First-principles data

## α-AlF<sub>3</sub>(01-12) plus one AlF<sub>3</sub> unit, reaction Al(C2H5)2* + F* → AlF(C2H5)2(g) at the added Al atom (originally bonded to 5 F), 1.92 nm² cell
ωB97M-V//r2SCAN+rVV10 results
remark: not checked against measurements; a state may be metastable
desorption energy (E<sub>des</sub>) of the etch product: 2.99 eV

## Cl-terminated (-111) surface of monoclinic HfO<sub>2</sub> with 9.2 Cl atoms per nm², reaction Hf(NMe2)2* + 2 Cl* → Hf vacancy + HfCl2(NMe2)2(g) at a top Hf atom (originally bonded to 4 O and 3 Cl), 1.31 nm² cell
rev-vdW-DF2//r2SCAN+rVV10 results
remark: not checked against measurements; includes the strain of a crowded layer; may include a rearrangement of the surface
desorption energy (E<sub>des</sub>) of the etch product: 1.38 eV